* indium tungsten oxide In6WO12 in R-3: r²SCAN shifted to the HSE06 gap refractive index at 589 nm (across c) 2.21, refractive index at 589 nm (along c) 2.15
* Rb3Ca(AsO4)2 in C2/m: r²SCAN shifted to the HSE06 gap refractive index at 589 nm (along b) 1.66, refractive index at 589 nm (at 21° from c) 1.68, refractive index at 589 nm (at 29° from a) 2.31
* TiP2Se6 in Fdd2: r²SCAN+rVV10 shifted to the HSE06 gap refractive index at 589 nm (along a) 3.15, refractive index at 589 nm (along b) 3.46, refractive index at 589 nm (along c) 3.78
* magnesium ruthenium fluoride MgRuF6 in P-31c: r²SCAN shifted to the HSE06 gap refractive index at 589 nm (across c) 1.65, refractive index at 589 nm (along c) 1.66
* ordered W0.5Mo0.5Se2 in P-6m2: r²SCAN+rVV10 shifted to the HSE06 gap refractive index at 589 nm (across c) 4.70, refractive index at 589 nm (along c) 3.34
* Mg2(OH)3Cl in Pnma: r²SCAN shifted to the HSE06 gap refractive index at 589 nm (along a) 1.59, refractive index at 589 nm (along b) 1.58, refractive index at 589 nm (along c) 1.59
* C2H8N10 in P21/c: r²SCAN+rVV10 shifted to the HSE06 gap refractive index at 589 nm (at 12° from a) 1.51, refractive index at 589 nm (at 18° from c) 1.79, refractive index at 589 nm (along b) 1.83
* vanadium tetrafluoride in Pmna: r²SCAN+U+rVV10 shifted to the HSE06 gap refractive index at 589 nm (along a) 1.61, refractive index at 589 nm (along b) 1.80, refractive index at 589 nm (along c) 1.71